DFT results

At the r²SCAN level, Ti4Ga5Al in P4/m shows a shear modulus of elasticity of 82 GPa and a modulus of elasticity in tension of 200 GPa.
According to r²SCAN, Sr3Ni4Cu2P6 in Immm has a shear modulus of elasticity of 48 GPa and a modulus of elasticity in tension of 122 GPa.
According to r2SCAN+rVV10, SrPtIn in Pnma has a shear modulus of elasticity of 29 GPa and a modulus of elasticity in tension of 78 GPa.
At the r2SCAN+U level, V2TiO4 in Cmmm shows a shear modulus of elasticity of 81 GPa and a modulus of elasticity in tension of 200 GPa.
According to r²SCAN, Pb3InZr5 in P63/mcm has a shear modulus of elasticity of 61 GPa and a modulus of elasticity in tension of 153 GPa.
At the r2SCAN+rVV10 level, ordered GaSb0.125As0.875 in F-43m shows a shear modulus of elasticity of 45 GPa and a modulus of elasticity in tension of 112 GPa.
According to r²SCAN, SnTiSb in Fddd has a shear modulus of elasticity of 53 GPa and a modulus of elasticity in tension of 134 GPa.
According to r²SCAN, AuLaO3 in Pbcm has a shear modulus of elasticity of 51 GPa and a modulus of elasticity in tension of 133 GPa.
According to r2SCAN+rVV10, Sr2LuBiO6 in P21/c has a shear modulus of elasticity of 74 GPa and a modulus of elasticity in tension of 188 GPa.
At the r²SCAN level, barium magnesium fluoride in Cmc21 shows a shear modulus of elasticity of 34 GPa and a modulus of elasticity in tension of 86 GPa. Experimentally, it has a shear modulus of 33.18 GPa (orthorhombic, 293 K, Hill average of measured single-crystal constants, ultrasonic pulse).
According to r²SCAN, AlW2B2 in Cmmm has a shear modulus of elasticity of 154 GPa and a modulus of elasticity in tension of 388 GPa.
According to r²SCAN, MnCa3O4 in R-3m has a shear modulus of elasticity of 68 GPa and a modulus of elasticity in tension of 173 GPa.
According to r2SCAN+rVV10, Y2SiTe in R-3m has a shear modulus of elasticity of 42 GPa and a modulus of elasticity in tension of 105 GPa.
At the r2SCAN+U level, delafossite copper gallium oxide in R-3m shows a shear modulus of elasticity of 63 GPa and a modulus of elasticity in tension of 168 GPa.
According to r2SCAN+rVV10, 2H-tungsten disulfide in P63/mmc has a shear modulus of elasticity of 43 GPa and a modulus of elasticity in tension of 105 GPa. In the lab, WS2 (P63/mmc) shows a Young's modulus of 302.4 GPa (monolayer).
According to r²SCAN, B2 AuY has a shear modulus of elasticity of 35 GPa and a modulus of elasticity in tension of 93 GPa.
At the r²SCAN level, AlCaSr2O4F in Fmmm shows a shear modulus of elasticity of 68 GPa and a modulus of elasticity in tension of 167 GPa.
At the r²SCAN level, InRhCa4 in P-1 shows a shear modulus of elasticity of 10 GPa and a modulus of elasticity in tension of 27 GPa.
According to r2SCAN+rVV10, Cd2Na in P6/mmm has a shear modulus of elasticity of 18 GPa and a modulus of elasticity in tension of 45 GPa.
According to r²SCAN, Nb4GeC2 in Cmcm has a shear modulus of elasticity of 105 GPa and a modulus of elasticity in tension of 274 GPa.
At the r2SCAN+rVV10 level, MoGe2 in Pnma shows a shear modulus of elasticity of 128 GPa and a modulus of elasticity in tension of 309 GPa.
According to r2SCAN+rVV10, Cd3Se2S in Cmc21 has a shear modulus of elasticity of 15 GPa and a modulus of elasticity in tension of 40 GPa.
At the r²SCAN level, monoclinic barium bismuthate in C2/m shows a shear modulus of elasticity of 46 GPa and a modulus of elasticity in tension of 123 GPa.
According to r²SCAN, Heusler FeRu2Si has a shear modulus of elasticity of 137 GPa and a modulus of elasticity in tension of 352 GPa.